DFT results

| Compound | Space group | Functional | Remark | Enthalpy of formation [eV atom⁻¹] |
|---|---|---|---|---|
| Ta2TiC2 | R-3m | DFT (LDA) | doubtful: it includes the strain energy of another functional's geometry | -0.8 |
| LiBe2Ge2 | P4/nmm, tetragonal | DFT-PBE | - | 0.0 |